| formula | space group | experiment | theory | calculated E_g [eV] |
|---|---|---|---|---|
| BaPdSc4O4(OH)8 | P-1 | - | HSE06 | 3.5 |
| wurtzite AlP | P6_3mc | AlP (zincblende, F-43m): band gap 2.45 eV (298 K, indirect) | HSE06 | 2.7 |
| Li4MgTe3 | R-3m | - | G0W0 with spin-orbit coupling | 3.5 |
| Tl2GeS4 | C2/m | - | DD-r2SCANH with spin-orbit coupling | 2.8 |
| BiCu2BS4 | P3_121 | - | HSE06 | 1.4 |
| YAP (YAlO3) | - | - | DD-r2SCANH with spin-orbit coupling | 8.6 |
| Y3IrO6 | R-3 | - | r²SCAN | 2.5 |
| Cs2CdGeTe4 | I-42m | - | HSE06 | 1.4 |
| NiCo2(AsO4)2 | Cmce | - | r2SCAN+U | 2.5 |
| CuSbTeSe | Cmc21 | - | HSE06 | 0.7 |
| W6MoTe14 | P6_3/m | - | HSE06 | 1.4 |
| TiSnO4 | Cmmm | - | DD-r2SCANH with spin-orbit coupling | 4.0 |
| NF3 | Pa-3 | - | HSE06 | 9.2 |
| RbAgCdTe2 | Pnma | - | HSE06+D3 | 1.3 |
| VO2 | I-4m2 | VO2 (P21/c): optical gap 0.6 eV (threshold of d-d transitions, optical absorption) | r²SCAN | 0.0 |
| AcN | Fm-3m | - | HSE06 | 0.6 |
| Li6BeO4 | C2/c | - | HSE06 | 7.2 |
| pyrite-type MgTe2 | Pa-3 | - | HSE06 | 1.9 |
| Cu2CdSiS4 | I-42m | Cu2CdSiS4 (orthorhombic, Pmn21): band gap 2.45 eV | HSE06 | 2.3 |
| Cs2W3Mo3Te3Se3 | P-6 | - | vdW-DF-cx | 0.1 |
| AgScS2 | I4_1/amd | - | HSE06 | 1.4 |
| Zr2OS3 | P2_1/m | - | r2SCAN+rVV10 | 1.6 |
| S | R-3 | S (Fddd): band gap 2.5 eV | HSE06 | 2.9 |
| GaVO4 | P2/c | - | r²SCAN | 3.8 |